Within LDA, VRe (P21/m) (remark: doubtful: it includes the strain energy of another functional's geometry) is found to have an energy relative to the Imma structure of 54.80 meV/atom.
Within LDA, AuAgSn<sub>4</sub> (P4/mmm, no. 123) (remark: doubtful: it includes the strain energy of another functional's geometry) is found to have an energy relative to the Imma structure of 3.86 meV/atom.